Task: estimate the GGA-PBEsol result for As_{Si} (next to 2 Si and 4 Ti) in ordered Hf0.25Ti0.75Si2 (space group #5) (1 in 24).
Answer: substitution energy 0.67 eV

Task: estimate the HSE result for the (100) face of Al3P2As (space group #44) (3.9 Å film).
Answer: E_vac − E_VBM 6.41 eV